Task: estimate the r2SCAN result for a neutral Ni vacancy (next to 6 Mn, 4 Ni and 2 Pt) in Mn5PtNi6 (space group Pmmm) (24-atom cell, from the pure elements) (remark: doubtful: it relaxed to a cell whose proportions differ from the given one's by over 8%).
Answer: ΔEf 1.08 eV

Q: What does PET-OMat-S (machine-learned potential) give for a neutral Au vacancy in AuAg (space group P-3m1) (36-atom cell, Au-rich)?
A: The ΔEf is 0.54 eV.

Q: What does vdW-DF3-opt2 give for a neutral indium vacancy (V_In) in InSc2YN (space group P4/mmm, no. 123) (30-atom cell, μi = μi(pure element)) (remark: doubtful: it includes the strain energy of another functional's geometry)?
A: The ΔEf is 3.97 eV.

Q: What does r²SCAN+SOC give for a neutral Rh-on-Pt antisite in YRhPt (space group Imma) (36-atom cell, from the pure elements) (remark: doubtful: it includes the strain energy of another functional's geometry)?
A: The ΔEf is 0.56 eV.